Calculated properties

Cs2MoOBr5 (I4mm, #107) by LDA => largest local magnetic moment (spin contribution) 0.902 μB
corundum-type titanium(III) oxide, H(O) center, 16.7% H by r2SCAN (remark: doubtful: the average over energy may be far from the value at the Fermi level itself, and can even change the other way) => density of states N(E) averaged over approximately EF ± 0.4 eV 0.504 states/eV per atom
Zr3RuRh2 (10-10) surface (P-3m1, #164), 15.9 Å film by rMS-RPBEl => density of states N(E) averaged over approximately EF ± 0.2 eV 0.766 states/eV per atom
TaIr2Ga, (100) film, about 8 Å thick ({110} on the underlying tetragonal axes) by r2SCAN (remark: doubtful) => density of states N(E) averaged over approximately EF ± 0.2 eV 0.620 states/eV per atom